zinc-blende aluminum arsenide(110), t_film = 6.1 Å by PBE0@PBE => EA 4.55 eV; vs experiment: AlAs (zincblende, F-43m): electron affinity 3.5 eV (298 K)
tetragonal NbTiSr2O6 (I4/m), calcium incorporated on the strontium sublattice, 1 of 6 replaced by AM05 => density of electronic states g(E) within roughly 0.4 eV on either side of the Fermi level 0.212 states/eV per atom
monoclinic SnSi11 (Cm) by DFT-PBEsol => computed E_gap (HOMO-LUMO) 0.000 eV
monoclinic NiFeB2(010) (P2_1/m), t_film = 7.5 Å by DFT-PBEsol (remark: doubtful) => surface energy γ 3.29 J m⁻²
L10 PtPd(101) (P4/mmm), t_film = 11.2 Å by DFT (LDA) (remark: doubtful: it includes the strain energy of another functional's geometry) => surface energy γ 2.13 J m⁻²
Ta2NbC2 (R-3m), Hf substituting for Ta, 1 in 14 by DFT-PBE => substitution energy E_sub -0.38 eV
trigonal GaInSeTe (P3m1), isolated sheet, 1 monolayer by DFT (LDA) (remark: doubtful) => EA 4.27 eV
Cd2SbAuTe5 (P3m1), neutral Cd-on-Sb antisite, 36-atom cell by PBE+D3(BJ) => density of electronic states g(E) within roughly 0.4 eV on either side of the Fermi level 0.430 states/eV per atom
cubic ordered Nb3Al0.5In0.5 (Pm-3) by DFT-r2SCAN => density of electronic states g(E) within roughly 0.4 eV on either side of the Fermi level 1.185 states/eV per atom
NbSiAs (P4/nmm), (100) surface, 7.0 Å film by DFT-PBEsol => vacuum work function 4.54 eV
orthorhombic IrRu2 (Immm) by RPBE => density of electronic states g(E) within roughly 0.2 eV on either side of the Fermi level 1.014 states/eV per atom, ⟨v_F⟩ 5.623 10⁵ m/s
tetragonal SnZrBa2O6 (P4/mmm), bismuth incorporated on the zirconium sublattice, 1 of 4 replaced by DFT-PBEsol (remark: doubtful) => substitution energy E_sub 8.28 eV
wurtzite indium(III) phosphide(10-10), t_film = 3.6 Å by HSE06@PBE => EA 3.41 eV; vs experiment: InP (F-43m): electron affinity 4.4 eV (300 K)
rhombohedral Sn3Pt3PdTi4Si (R3m) by DFT-PBEsol => effective mass of electrons 1.32 m_e
zinc-blende GaAs (F-43m), (110) surface, 4.1 Å film by DFT (LDA) => EA 3.91 eV; vs experiment: electron affinity 4.07 eV (single crystal, (110) face, photoelectric threshold minus gap)
triclinic Mg4Ge4SN7 (P1), closely spaced impurity pair by DFT-r2SCAN (remark: doubtful) => E_int of the pair (< 0 for attraction) -1.613 eV